compound; system; functional; remark; result
the gas-phase protolysis InCl3 + HI → InCl2I + HCl; -; PW6B95-D3(BJ)//ωB97X-D3(BJ); -; reaction enthalpy at 298 K -32.5 kJ/mol
gas-phase ligand exchange between TiCl4 and BH3 to form TiHCl3 and BH2Cl; -; ωB97M-V//ωB97X-D3(BJ); not checked against measurements; "reaction enthalpy at 298 K 61.4 kJ/mol; Gibbs energy of reaction at 100 °C and 1 bar 49.9 kJ/mol; Gibbs energy of reaction at 200 °C and 1 bar 46.8 kJ/mol; Gibbs energy of reaction at 300 °C and 1 bar 43.8 kJ/mol; Gibbs energy of reaction at 400 °C and 1 bar 40.7 kJ/mol"
gas-phase reaction Ni(allyl)Cp + AlH(CH3)2 → NiHCp + Al(CH2CHCH2)(CH3)2; -; ωB97M-V//ωB97X-D3(BJ); not checked against measurements; "reaction enthalpy at 298 K 75.6 kJ/mol; Gibbs energy of reaction at 100 °C and 1 bar 62.6 kJ/mol; Gibbs energy of reaction at 200 °C and 1 bar 58.7 kJ/mol; Gibbs energy of reaction at 300 °C and 1 bar 54.7 kJ/mol; Gibbs energy of reaction at 400 °C and 1 bar 50.6 kJ/mol"
gas-phase reaction SiCl4 + H2O → SiCl3(OH) + HCl; -; CCSD(T)//PBE0-D3(BJ); -; reaction enthalpy at 298 K -22.4 kJ/mol
gas-phase reaction NbCl5 → NbCl4 + Cl; -; rev-vdW-DF2//PBE0-D3(BJ); not checked against measurements; reaction enthalpy at 298 K 320.8 kJ/mol
the gas-phase reaction As(OEt)3 + HF → AsF(OEt)2 + EtOH; -; ωB97M-V//PBE0-D3(BJ); not checked against measurements; "reaction enthalpy at 298 K -31.1 kJ/mol; Gibbs energy of reaction at 298 K and 1 bar -40 kJ/mol; Gibbs energy of reaction at 500 K and 1 bar -48 kJ/mol; Gibbs energy of reaction at 700 K and 1 bar -56 kJ/mol"
gas-phase reaction SnMe(NMe2)3 + NH3 → Sn(NH2)(NMe2)3 + CH4; -; ωB97M(2)//PBE0-D3(BJ); not checked against measurements; reaction enthalpy at 298 K -21.0 kJ/mol
the gas-phase reaction Bi(vinyl)3 → BiH(vinyl)2 + C2H2; -; ωB97M(2)//PBE0-D3(BJ); not checked against measurements; reaction enthalpy at 298 K 151.7 kJ/mol
gas-phase reaction RuCpEt(CO)2 + SiH4 → RuCpH(CO)2 + SiH3Et; -; ωB97M-V//PBE0-D3(BJ); not checked against measurements; "reaction enthalpy at 298 K -65.8 kJ/mol; Gibbs energy of reaction at 298 K and 1 bar -75 kJ/mol; Gibbs energy of reaction at 500 K and 1 bar -82 kJ/mol; Gibbs energy of reaction at 700 K and 1 bar -89 kJ/mol"
gas-phase ligand exchange between IrF6 and SiH2I2 to form IrF5I and SiH2FI; -; CCSD(T)//ωB97X-D3(BJ); "not checked against measurements; strong spin-orbit coupling is left out"; reaction enthalpy at 298 K -130.1 kJ/mol
the gas-phase reaction CoCl2(tmeda) + HF → CoFCl(tmeda) + HCl; tmeda: tetramethylethylenediamine; CCSD(T)//PBE0-D3(BJ); not checked against measurements; reaction enthalpy at 298 K 49.4 kJ/mol
gas-phase reaction RhH(CO)4 → Rh(CO)4 + H; -; optB88-vdW//PBE0-D3(BJ); not checked against measurements; reaction enthalpy at 298 K 273.5 kJ/mol
gas-phase reaction Si(iBu)Cl3 → SiHCl3 + Me2C=CH2; -; ωB97M(2)//PBE0-D3(BJ); not checked against measurements; reaction enthalpy at 298 K 128.3 kJ/mol
gas-phase oxidative addition CuCp + Si2H6 → Cu(SiH3)2Cp; -; ωB97M-V//ωB97X-D3(BJ); "this method missed its lab check on transition metals' reaction enthalpies; the bond is only partly broken in the product"; "reaction enthalpy at 298 K -108.1 kJ/mol; Gibbs energy of reaction at 100 °C and 1 bar -56.2 kJ/mol; Gibbs energy of reaction at 200 °C and 1 bar -41.4 kJ/mol; Gibbs energy of reaction at 300 °C and 1 bar -26.6 kJ/mol; Gibbs energy of reaction at 400 °C and 1 bar -11.8 kJ/mol"
gas-phase reaction ZrCpCl3 → ZrCpCl2 + Cl; -; RPBE//PBE0-D3(BJ); not checked against measurements; reaction enthalpy at 298 K 428.8 kJ/mol
the gas-phase reaction ZnH(OEt) → Zn + EtOH; -; r2SCAN-D4//PBE0-D3(BJ); not checked against measurements; reaction enthalpy at 298 K 47.5 kJ/mol